zircon-type ZrSiO4, W_i defect
functional: r2SCAN with HSE06 band edges
remark: a lower state may be missing; an unsure finite-size correction; such peaks were too low in GaN
free-to-bound emission peak (radiative electron capture, initial q = +5): 2.77 eV

amorphous In-Ga-Zn oxide (In:Ga:Zn = 4:2:3), In atom (bonded to 6 O; to 5 O without the defect; 2.57 Å from the defect) at interstitial H (charge +1; as a hydroxyl; nearest metals Zn at 2.3 Å, In at 2.6 Å, In at 2.6 Å, Zn at 2.6 Å and In at 3.0 Å)
functional: HSE06 on r2SCAN geometries
remark: such values missed their lab check, which had only other elements; a learned potential made the glass; the structure isn't a minimum in HSE06; includes a lasting rearrangement of the glass
quadrupole coupling constant C_Q of ¹¹⁵In: 332 MHz

amorphous phase of In-Ga-Zn-O with 4:1:1 cation stoichiometry, In atom (bonded to 6 O at 2.06 to 2.42 Å), defect-free, quenched sample 4
functional: HSE06 on r2SCAN geometries
remark: such values missed their lab check, which had only other elements; a learned potential made the glass
quadrupole coupling constant C_Q of ¹¹⁵In: -346 MHz

TaC in Fm-3m, ruthenium atoms randomly occupying tantalum lattice sites, 12.0 per 100 lattice sites, or 24% of the Ta sites
functional: GGA-PBEsol
d_min(Ru–Ru): 3.06 Å
smallest separation between any ruthenium atom and its nearest tantalum neighbour: 2.78 Å
smallest separation between any ruthenium atom and its nearest carbon neighbour: 2.03 Å
d_min(Ta–Ta): 2.98 Å
smallest separation between any tantalum atom and its nearest carbon neighbour: 2.05 Å
d_min(C–C): 2.77 Å

dissociation of GeH3Br into GeH2Br and H in the gas phase
functional: B2GP-PLYP-D3(BJ)//ωB97X-D3(BJ)
remark: not checked against measurements
bond dissociation energy at 0 K: 3.42 eV

bond scission in AlH(CH3)2* forming Al(CH3)2* + H* on Al-terminated θ-CuAl2(001) after preadsorption of 21.9 Cu atoms nm⁻², 1.46 nm² cell
functional: optB88-vdW//rev-vdW-DF2
remark: the same calculation in rev-vdW-DF2 missed its lab check on clean surfaces' barriers; the surface itself rearranges; the layer rearranges into a lower form than its reference; an adsorbed state may be short-lived; the layer has a lower arrangement that the search missed; the barrier may be too high, as the path starts above the reactants' lowest state; counts from the reactant's rearranged layer; the layer is metastable; the products may have a lower form, or attract; the top lies below the separated reactants or products
Ea of the reverse step, with the products adsorbed apart as the reference: -0.67 eV

single Co adatom on Zn(1 ML, pseudomorphic)/Cu(111)
functional: r2SCAN+rVV10
remark: the added element's arrangement is assumed
adatom–Zn bond length (shortest) at the most stable site: 2.36 Å
height above the topmost atom of the clean surface at the most stable adsorption site: 1.70 Å
Bader charge at the lowest-energy site: 0.11 e
unsigned Hirshfeld spin moment of the adatom in its ground-state adsorption site: 2.00 μB

two-atom system of uncharged H and Mg in free space, lowest electronic state found, relative to the separate atoms
functional: scalar-relativistic PBE0
remark: not checked against measurements
interatomic potential energy U(r) at r = 1.2 Å: 1.003 eV
interatomic potential energy U(r) at r = 1.3 Å: -0.044 eV
interatomic potential energy U(r) at r = 1.4 Å: -0.713 eV

baddeleyite-type HfO2, Fe_i defect, charge +2, spin 2, about Ci symmetry, nucleus: Fe with 4 O at 1.94 to 1.98 Å and 2 Hf at 2.54 Å, part of the defect and with the most spin
functional: DD-PBE0 on HSE06 geometries
atomic spin population (Voronoi partitioning): 3.599 electrons

hydrogen interstitial (H_i) in amorphous In-Zn oxide with In:Zn = 2:1, 168-atom sample no. 7
functional: HISS + transition-state theory with r2SCAN prefactors
remark: a learned potential made the glass; the activation energy is too high, to judge by measurements; the highest saddle's energy is only estimated
common logarithm of the defect's diffusion coefficient in cm² s⁻¹, charge state +1, 100 °C: -19.1
common logarithm of the defect's diffusion coefficient in cm² s⁻¹, charge state +1, 200 °C: -15.2
common logarithm of the defect's diffusion coefficient in cm² s⁻¹, charge state +1, 300 °C: -12.7
common logarithm of the defect's diffusion coefficient in cm² s⁻¹, charge state +1, 400 °C: -11.0

bare m-WO3(001) surface, ordered monolayer of the phosphonic acid C11H25O3P (R-PO(OH)2 → RPO3H* + H*, R = undecyl, H* on a surface anion)
functional: BEEF-vdW on rev-vdW-DF2 geometries
remark: not checked against measurements; a small difference, which magnifies errors; at one density or more, protons moved, so the layer isn't quite the equation's product
incremental reaction energy per added molecule (1.84 → 3.69 nm⁻², negative if exothermic): -1.7 eV

NH2/H-terminated AlN(10-10) (one NH2 on each surface Al, one H on each surface N), band of the antisymmetric C-H stretch of CH3 bonded to C (6 modes per cell) at the reacting site after the step N-H* + Hf(NEtMe)4 → N-Hf(NEtMe)3* + HNEtMe, 0.9 nm² cell
functional: GGA-PBEsol
remark: the product may have lower forms
intensity-weighted ⟨ν̃_harm⟩: 3021 cm⁻¹

H12Si108 model of a-Si:H with 10% H, reaction Si-H + H2 → Si-H + H2 of one molecule with one Si-H bond, at one 1.5 Å bond picked for a low transition state, with the attacked Si bonded to 1 H and 3 Si, and the leaving H to 1 Si
functional: r2SCAN on r2SCAN+rVV10 geometries
remark: barely checked against measurements; a learned potential made the glass; other bonds change too; probably about 0.2 eV too low, to judge by coupled cluster on molecules; the highest of 2 saddles; a higher saddle may lie on the way
Ea (from the molecule's lowest state next to the bond): 0.73 eV

CuAl in C2/m, Cu vacancy, the 2a Cu site, cell with β = 125°
functional: PBEsol + dilute-defect thermodynamics
remark: not checked against measurements
effective energy of formation of the defect at low temperature, stoichiometric crystal: 0.69 eV

gas-phase EI fragmentation CFClI + e⁻ → [CFCl]⁺ + I + 2e⁻
functional: r2SCAN-D4//ωB97X-D3(BJ)
remark: not checked against measurements
thermodynamic energy threshold E_thr at 0 K: 11.36 eV

clean Mo(110) surface, reaction MoO2Cl2 → MoOCl2* + O* at a full inhibitor layer of pyrrole (bound by pyrrole → C4H4N* + ½ H2; 4.6 per nm²), 1.54 nm² cell
functional: optB88-vdW//r2SCAN+rVV10
remark: not checked against measurements; includes a rearrangement of the surface; the inhibitors move aside, over an unknown barrier
reaction energy before product desorption, relative to the separated reactants: -1.72 eV